Computed values

According to DFT-r2SCAN, rhombohedral praseodymium rhodium silicide (Pr2Rh3Si) (R-3m) has an interband ε2 (3 eV) of 16 and an interband ε2 (5 eV) of 8.5.
At the DFT-r2SCAN level, Sr2Cu2Ga3 (C2/m) shows an interband ε2 (0.5 eV) of 54, an interband ε2 (0.75 eV) of 36, an interband ε2 (1 eV) of 30, an interband ε2 (1.25 eV) of 24, an interband ε2 (1.5 eV) of 23 and an interband ε2 (2 eV) of 18.